The (110) surface of ScNiCu (space group I4mm) (11.3 Å film) was studied in HSE06 (remark: doubtful: it includes the strain energy of another functional's geometry), where its specific surface energy equals 1.28 J/m².

The (001) surface of TaSi (space group P213) (5.0 Å film) was studied in LDA (VWN) (remark: doubtful: it includes the strain energy of another functional's geometry), where its specific surface energy equals 2.41 J/m².

Within LDA, the (100) surface of Hg5S2Te3 (space group I-4m2) (8.9 Å film) (remark: doubtful: it includes the strain energy of another functional's geometry) is found to have a specific surface energy of 0.26 J/m².

Within r²SCAN, Mo₂Co₃Si₄ (0 1 0) (space group Imm2) (17.3 Å film) is found to have a specific surface energy of 2.36 J/m².

The (11-20) surface of FeCo3Pd2 (space group P-3m1) (7.8 Å film) was studied in HSE06 (remark: doubtful: it includes the strain energy of another functional's geometry), where its specific surface energy equals 1.57 J/m².

Within r²SCAN, the (1 0 0) surface of sodium chromate(VI) (space group I-42m) (8.3 Å film) is found to have a specific surface energy of 0.34 J/m².

RhNiP (10-10) (space group P-62m) (20.4 Å film) was studied in SevenNet-0 (machine-learned potential), where its specific surface energy equals 0.95 J/m².

Within HSE06, the (11-20) surface of HfTiAsP (space group P-3m1) (7.2 Å film) (remark: doubtful: it includes the strain energy of another functional's geometry) is found to have a specific surface energy of 1.76 J/m².

Within PBEsol, Bi₃InSe₆ (0 1 0) (space group P2₁/m) (4.1 Å film) is found to have a specific surface energy of 0.22 J/m².

Pt₄Pd₅Ge₄ (1 0 1) (space group I4/m) (7.4 Å film) was studied in HSE06 (remark: doubtful: it includes the strain energy of another functional's geometry), where its specific surface energy equals 1.19 J/m².

Within r2SCAN+D4, the (10-10) surface of CsMgI3 (space group P63/mmc) (7.0 Å film) (remark: doubtful: it includes the strain energy of another functional's geometry) is found to have a specific surface energy of 0.11 J/m².

Nb₈In (1 1 0) (space group I4/mmm) (6.9 Å film) was studied in optB88-vdW (remark: doubtful: it includes the strain energy of another functional's geometry), where its specific surface energy equals 2.59 J/m².

Mg₇In₂ (11-20) (space group P-31m) (8.3 Å film) was studied in PBEsol (remark: doubtful: the cells may differ in a second way, such as a distortion that only some of them made, so their differences needn't come from the stated change), where its specific surface energy equals 0.68 J/m².

Au₃Sn₂Ge₂ (1 1 0) (space group C2/m) (11.3 Å film) was studied in PET-OMat-S (machine-learned potential), where its specific surface energy equals 0.36 J/m².

Within HSE06, the (11-20) surface of KTaO3 (space group R-3) (10.9 Å film) is found to have a specific surface energy of 0.51 J/m².

CsCl-type LaTl (1 1 0) (13.9 Å film) was studied in PET-OMAD-S (machine-learned potential), where its specific surface energy equals 0.60 J/m².

The (100) surface of BaCuCrAs2 (space group I-4m2) (4.1 Å film) was studied in HISS (remark: doubtful: it includes the strain energy of another functional's geometry), where its specific surface energy equals 0.65 J/m².

Within HSE06, Sn₄Bi₂P (10-11) (space group R-3m) (7.4 Å film) (remark: doubtful: it includes the strain energy of another functional's geometry) is found to have a specific surface energy of 0.31 J/m².

Within AM05, ordered Hg₀.₄Zn₀.₆Se₀.₆Te₀.₄ (11-20) (space group R3m) (4.2 Å film) (remark: doubtful: it includes the strain energy of another functional's geometry) is found to have a specific surface energy of 0.21 J/m².

Within MACE-MPA-0 (machine-learned potential), the (11-20) surface of CsNaPH (space group P3m1) (20.3 Å film) is found to have a specific surface energy of 0.29 J/m².

Mg₃ScNi₄ (1 1 0) (space group P4/mmm) (6.5 Å film) was studied in r2SCAN+rVV10, where its specific surface energy equals 1.61 J/m².

Within PBEsol, the (101) surface of Mg2Au3Bi (space group P4/mmm) (12.7 Å film) is found to have a specific surface energy of 0.98 J/m².

Within LDA, germanium(II) sulfide (11-20) (space group R3m) (5.6 Å film) (remark: doubtful: it includes the strain energy of another functional's geometry) is found to have a specific surface energy of 0.67 J/m².

Within r2SCAN+D4, CaCu₂S₂ (11-20) (space group P-3m1) (7.7 Å film) is found to have a specific surface energy of 0.79 J/m².

Within sX-LDA, the (100) surface of FrAuSe (space group Cmcm) (14.6 Å film) (remark: doubtful: it includes the strain energy of another functional's geometry) is found to have a specific surface energy of 0.18 J/m².

Within r2SCAN+SOC, AgInBi (1 1 0) (space group F-43m) (9.6 Å film) is found to have a specific surface energy of 0.41 J/m².

ZrPdIn₂ (0 0 1) (space group Cmcm) (13.9 Å film) was studied in r2SCAN-L (remark: doubtful: it includes the strain energy of another functional's geometry), where its specific surface energy equals 1.30 J/m².

Ba₂In (0 1 0) (space group Pnma) (8.8 Å film) was studied in LDA (remark: doubtful: it includes the strain energy of another functional's geometry), where its specific surface energy equals 0.52 J/m².

Within vdW-DF3-opt2, Sc₇Rh₂Se₂ (0 1 0) (space group Imm2) (7.0 Å film) (remark: doubtful: it includes the strain energy of another functional's geometry) is found to have a specific surface energy of 1.94 J/m².

Ag₈Cu (0001) (space group R-3) (6.9 Å film) was studied in PET-MAD-S 1.6 (machine-learned potential), where its specific surface energy equals 0.94 J/m².

Within PBEsol, Ba₆Mg₂In (1 0 0) (space group Fmmm) (12.1 Å film) is found to have a specific surface energy of 0.42 J/m².

Zr₄AuIn₃ (1 1 0) (space group P4/mmm) (8.8 Å film) was studied in HSE06 (remark: doubtful: it includes the strain energy of another functional's geometry), where its specific surface energy equals 1.46 J/m².